Simulation summary

Bi2TeSe2 (Pnma) by r²SCAN+rVV10 => E_form -0.34 eV/atom; vs observed: Bi2TeSe2 (R-3m): formation enthalpy = -128 kJ/mol
monoclinic LuWO₄ (P2/c, monoclinic) by r²SCAN+U+rVV10, with HSE06's ε∞ => highest Γ-point phonon frequency including LO–TO splitting 835 1/cm, total hyperbolic bandwidth 548 1/cm
rhombohedral Ba₄OF₃ (R3̄m, rhombohedral) by r2SCAN => elastic shear modulus 23 GPa, Young's modulus (Y) 59 GPa
TlSeS2 (P1) by strained cells' levels (r²SCAN, without spin-orbit coupling) => electron DP constant 0.7 eV